First-principles data

ordered Mg0.5Cd0.5TiO3 in R3 by LDA (VWN) (remark: doubtful: it includes the strain energy of another functional's geometry) => mixing enthalpy with respect to R3c CdTiO3 and R3c MgTiO3 11.40 meV/atom